Cs3La2PuSe6 [C2/m]
functional: r²SCAN+rVV10
average QTAIM atomic volume of Cs: 38.8 Å^3
average QTAIM atomic volume of La: 22.5 Å^3
average QTAIM atomic volume of Pu: 22.3 Å^3
average QTAIM atomic volume of Se: 39.5 Å^3

(NH4)2HPO4 [P21/c, monoclinic]
functional: r²SCAN+rVV10
average QTAIM atomic volume of N: 16.5 Å^3
average QTAIM atomic volume of H: 2.3 Å^3
average QTAIM atomic volume of P: 2.9 Å^3
average QTAIM atomic volume of O: 17.4 Å^3

Mg2Au8Sb [C2/m]
functional: DFT-r2SCAN
average QTAIM atomic volume of Mg: 5.5 Å^3
average QTAIM atomic volume of Au: 21.2 Å^3
average QTAIM atomic volume of Sb: 19.8 Å^3

C15H16O5 [P-1, triclinic]
functional: r²SCAN+rVV10
average QTAIM atomic volume of C: 8.6 Å^3
average QTAIM atomic volume of H: 6.5 Å^3
average QTAIM atomic volume of O: 15.7 Å^3

Ca3VN3 [Cmcm, orthorhombic]
functional: DFT-r2SCAN
average QTAIM atomic volume of Ca: 13.1 Å^3
average QTAIM atomic volume of V: 15.9 Å^3
average QTAIM atomic volume of N: 18.5 Å^3

aluminate sodalite Ca4Al6O12S
functional: DFT-r2SCAN
average QTAIM atomic volume of Ca: 14.2 Å^3
average QTAIM atomic volume of Al: 3.5 Å^3
average QTAIM atomic volume of O: 19.8 Å^3
average QTAIM atomic volume of S: 51.1 Å^3

Pd2Au5Zn5 [C2/m, monoclinic]
functional: DFT-r2SCAN
average QTAIM atomic volume of Pd: 16.1 Å^3
average QTAIM atomic volume of Au: 19.4 Å^3
average QTAIM atomic volume of Zn: 11.7 Å^3

SrPd6Si4 [P-6m2, hexagonal]
functional: DFT-r2SCAN
average QTAIM atomic volume of Sr: 16.5 Å^3
average QTAIM atomic volume of Pd: 17.3 Å^3
average QTAIM atomic volume of Si: 13.1 Å^3

SrIr2Zn [R-3m]
functional: DFT-r2SCAN
average QTAIM atomic volume of Sr: 21.4 Å^3
average QTAIM atomic volume of Ir: 26.7 Å^3
average QTAIM atomic volume of Zn: 16.4 Å^3

C12H8CdN8S2 [P-1, triclinic]
functional: r²SCAN+rVV10
average QTAIM atomic volume of Cd: 15.4 Å^3
average QTAIM atomic volume of C: 9.6 Å^3
average QTAIM atomic volume of N: 14.8 Å^3
average QTAIM atomic volume of H: 5.5 Å^3
average QTAIM atomic volume of S: 29.8 Å^3

MgCu2Au8 [C2/m, monoclinic]
functional: DFT-r2SCAN
average QTAIM atomic volume of Mg: 5.5 Å^3
average QTAIM atomic volume of Cu: 11.3 Å^3
average QTAIM atomic volume of Au: 19.1 Å^3

TlIn2CrBr6 [P21/c]
functional: r²SCAN+U+rVV10
average QTAIM atomic volume of Tl: 31.9 Å^3
average QTAIM atomic volume of In: 29.3 Å^3
average QTAIM atomic volume of Cr: 10.3 Å^3
average QTAIM atomic volume of Br: 34.4 Å^3

Ca3In2 [C2/c, monoclinic]
functional: DFT-r2SCAN
average QTAIM atomic volume of Ca: 17.5 Å^3
average QTAIM atomic volume of In: 51.7 Å^3

ScAuIn [P-62c, hexagonal]
functional: DFT-r2SCAN
average QTAIM atomic volume of Sc: 11.9 Å^3
average QTAIM atomic volume of Au: 27.5 Å^3
average QTAIM atomic volume of In: 21.7 Å^3

YbPo [Fm-3m]
functional: r²SCAN+rVV10
average QTAIM atomic volume of Yb: 18.6 Å^3
average QTAIM atomic volume of Po: 47.1 Å^3

Sr3Pt7Si2 [R-3m, rhombohedral]
functional: DFT-r2SCAN
average QTAIM atomic volume of Sr: 17.3 Å^3
average QTAIM atomic volume of Pt: 22.6 Å^3
average QTAIM atomic volume of Si: 8.9 Å^3

CsNaZnH4 [P21/m, monoclinic]
functional: DFT-r2SCAN
average QTAIM atomic volume of Cs: 38.3 Å^3
average QTAIM atomic volume of Na: 10.1 Å^3
average QTAIM atomic volume of Zn: 16.6 Å^3
average QTAIM atomic volume of H: 13.5 Å^3

K3Sc2HfTe6 [C2/m, monoclinic]
functional: r²SCAN+rVV10
average QTAIM atomic volume of K: 21.8 Å^3
average QTAIM atomic volume of Sc: 12.2 Å^3
average QTAIM atomic volume of Hf: 15.7 Å^3
average QTAIM atomic volume of Te: 45.3 Å^3

Fe2CoAuN [P4/mmm]
functional: DFT-r2SCAN
average QTAIM atomic volume of Fe: 9.6 Å^3
average QTAIM atomic volume of Co: 10.1 Å^3
average QTAIM atomic volume of Au: 19.9 Å^3
average QTAIM atomic volume of N: 8.6 Å^3

Cs2(AsF6)Cl [R-3m, rhombohedral]
functional: DFT-r2SCAN
average QTAIM atomic volume of Cs: 38.5 Å^3
average QTAIM atomic volume of As: 5.0 Å^3
average QTAIM atomic volume of Cl: 42.1 Å^3
average QTAIM atomic volume of F: 15.4 Å^3

Ra2ZrSnO6 [Fm-3m]
functional: DFT-r2SCAN
average QTAIM atomic volume of Ra: 24.3 Å^3
average QTAIM atomic volume of Zr: 10.0 Å^3
average QTAIM atomic volume of Sn: 9.9 Å^3
average QTAIM atomic volume of O: 13.4 Å^3

Sc3Ni [Pnma]
functional: DFT-r2SCAN
average QTAIM atomic volume of Sc: 15.1 Å^3
average QTAIM atomic volume of Ni: 32.7 Å^3

Ag2GeSiS4 [Pmn21]
functional: DFT-r2SCAN
average QTAIM atomic volume of Ag: 21.3 Å^3
average QTAIM atomic volume of Ge: 20.3 Å^3
average QTAIM atomic volume of Si: 6.0 Å^3
average QTAIM atomic volume of S: 26.3 Å^3

BaIrB [Cmce, orthorhombic]
functional: DFT-r2SCAN
average QTAIM atomic volume of Ba: 26.4 Å^3
average QTAIM atomic volume of Ir: 26.7 Å^3
average QTAIM atomic volume of B: 11.6 Å^3